{"compound": "In2Te", "system": "(100) film, about 9 Å thick", "method": "DFT-PBEsol", "remark": "doubtful", "work function φ [eV]": 4.14}
{"compound": "ReGaSi(110) slab", "space_group": "P4/nmm", "system": "4.5 Å thin film", "method": "DFT-HSE06", "work function φ [eV]": 4.42}
{"compound": "Rh2In2Sn", "system": "(10-10)-oriented slab, slab thickness of about 8 Å, indexed in the ordered cell, In atoms nearest the surface replaced with Ga", "method": "DFT-PBEsol", "work function φ [eV]": 4.61}
{"compound": "TiPdNiSn", "space_group": "F-43m", "system": "(110) surface, 11.0 Å film", "method": "DFT-r2SCAN", "work function φ [eV]": 4.46}
{"compound": "HfPt3Pd4(010) slab", "space_group": "Immm", "system": "6.0 Å thin film", "method": "DFT-r2SCAN", "work function φ [eV]": 4.85}
{"compound": "InGaPSb(100) slab", "space_group": "Pmm2", "system": "6.3 Å thin film", "method": "DFT-PBEsol", "remark": "doubtful", "work function φ [eV]": 4.60}
{"compound": "Mg5MnPt6(001) slab", "space_group": "Immm", "system": "12.4 Å thin film", "method": "DFT-HSE06", "work function φ [eV]": 3.98}
{"compound": "NbSiSb(100) slab", "space_group": "P4/nmm", "system": "9.1 Å thin film", "method": "DFT-r2SCAN", "work function φ [eV]": 4.38}
{"compound": "BaIr8P4(110) slab", "space_group": "I4/m", "system": "14.6 Å thin film", "method": "r²SCAN+SOC", "work function φ [eV]": 5.18}
{"compound": "ScCo2ZnGe2(11-20) slab", "space_group": "P-3m1", "system": "7.9 Å thin film", "method": "r²SCAN-L", "work function φ [eV]": 4.43}
{"compound": "La2C2O", "system": "(010)-oriented slab, slab thickness of about 9 Å, indexed in the ordered cell, C atoms nearest the surface replaced with Si", "method": "DFT-PBEsol", "work function φ [eV]": 3.32}
{"compound": "Rh2NiAl4", "space_group": "R-3m", "system": "(0001) surface, 13.3 Å film", "method": "DFT-PBEsol", "work function φ [eV]": 4.31}